Relaxed structures from a DFT study of the aqueous cleavage of the Si-Cl bond of Si(SiH3)3-Cl (a cluster model of silicon after a halogen's etch) by F⁻; 4 further explicit waters

They can include metastable forms and fragments. Learned potentials proposed many of the starting structures.

An intermediate (1 Cl, 1 F, 17 H, 4 O and 4 Si atoms, charge -1, singlet), relaxed in B3LYP-D4 in a continuum of water:
27
pbc="F F F"
Si 1.467 -0.977 -1.054
Si 0.525 -0.452 1.023
Si 1.352 1.421 2.148
Si -0.159 -2.265 2.328
Cl 2.938 -1.398 1.813
F -1.141 2.141 -0.849
O -2.636 -1.289 -0.946
O -2.325 0.721 -2.766
O -1.107 0.204 0.545
O 1.275 2.812 -1.744
H 0.525 -0.644 -2.163
H 2.722 -0.222 -1.299
H 1.756 -2.432 -1.15
H 0.356 2.533 2.128
H 1.638 1.108 3.571
H 2.59 1.927 1.501
H -1.648 -2.381 2.33
H 0.271 -2.103 3.741
H 0.381 -3.544 1.801
H -2.563 -0.667 -1.716
H -2.181 -2.099 -1.224
H -1.664 0.519 -3.445
H -1.859 1.314 -2.124
H -1.119 1.109 -0.055
H -1.713 -0.442 0.05
H 0.398 2.549 -1.373
H 1.921 2.556 -1.07
